{"formula": "cubic antiperovskite Ca₃GeO", "case": "C_O, 1/8 substitution", "xc": "r²SCAN", "remark": "doubtful: the moment doesn't fit the electron count, so bands are partly filled on this k-mesh", "total magnetic moment per cell [μB]": 1.25, "largest atomic spin magnetic moment [μB]": 0.217}
{"formula": "WMoS2Se2", "sg": "Pmm2", "case": "F substituting for S (next to 1 Mo and 2 W), 1 in 8", "xc": "r²SCAN", "total magnetic moment per cell [μB]": 1, "largest atomic spin magnetic moment [μB]": 0.699}
{"formula": "MgZn₂Se₃", "sg": "I4̄m2, No. 119", "case": "Cu_Mg, 11.1% Cu-doped", "xc": "GGA-PBEsol", "remark": "doubtful: the moment doesn't fit the electron count, so bands are partly filled on this k-mesh", "total magnetic moment per cell [μB]": 0.500, "largest atomic spin magnetic moment [μB]": 0.144}
{"formula": "LuVO4", "sg": "C2/c", "case": "Se substituting for V, 1 in 4", "xc": "SCAN", "total magnetic moment per cell [μB]": 1, "largest atomic spin magnetic moment [μB]": 0.237}
{"formula": "Mg₃V₂O₈ (magnesium orthovanadate)", "sg": "Cmce, No. 64", "case": "In_Mg (site 2 of 2), 1/6 substitution", "xc": "r²SCAN", "total magnetic moment per cell [μB]": 1, "largest atomic spin magnetic moment [μB]": 0.368}
{"formula": "In2NP", "sg": "P3m1", "case": "C substituting for N (site 2 of 4), 1 in 12", "xc": "GGA-PBEsol", "remark": "doubtful", "total magnetic moment per cell [μB]": 0.342, "largest atomic spin magnetic moment [μB]": 0.055}
{"formula": "Sr₃V₂O₈ (strontium orthovanadate)", "sg": "R3̄m, No. 166", "case": "Rh_Sr (10-fold site), 1/6 substitution", "xc": "r2SCAN+D3(BJ)", "total magnetic moment per cell [μB]": 3}
{"formula": "ordered InP₀.₂₅As₀.₇₅", "sg": "P222₁, No. 17", "case": "Si_As (site 3 of 3), 1/12 substitution", "xc": "DFT-LDA", "remark": "doubtful", "total magnetic moment per cell [μB]": 0.000, "largest atomic spin magnetic moment [μB]": 0.000}
{"formula": "CaAl₂O₄ (calcium monoaluminate)", "sg": "P2₁/m, No. 11", "case": "Ag_Ca, 1/4 substitution", "xc": "EV93", "total magnetic moment per cell [μB]": 0.999, "largest atomic spin magnetic moment [μB]": 0.399}
{"formula": "CdI2-type silicon(IV) sulfide", "sg": "P3̄m1, No. 164", "case": "Nb_Si, 11.1% Nb-doped", "xc": "MS2", "total magnetic moment per cell [μB]": 1, "largest atomic spin magnetic moment [μB]": 0.553}
{"formula": "WOCl₄ (tungsten(VI) oxytetrachloride)", "sg": "I4, No. 79", "case": "vanadium substituting for W, 1/5 substitution", "xc": "SCAN", "total magnetic moment per cell [μB]": 0.993, "largest atomic spin magnetic moment [μB]": 0.197}
{"formula": "BaHBr2", "sg": "P2/m", "case": "Eu substituting for Ba (10-fold site), 1 in 8", "xc": "PBEsol+SOC", "total magnetic moment per cell [μB]": 6.963, "largest atomic spin magnetic moment [μB]": 6.672, "largest single-atom μ_orb (magnitude) [μB]": 0.018}